With HSE06, we obtain for Si on Hf's site near the interface of monoclinic HfO2(001) on amorphous SiO2 (0.4 Å into the monoclinic HfO2 from interface 2, at a site bonded to 7 O) (remark: one site in one model) a net spin magnetic moment in charge state -1 of 1 Bohr magnetons, a distance from the Si atom to its nearest bonded neighbor, O, in the -1 charge state of 1.584 Å, an IAO charge of the Si atom, charge state -1 of 1.76 e and a largest atomic Hirshfeld spin population, on Hf, charge state -1 of 0.55 Bohr magnetons.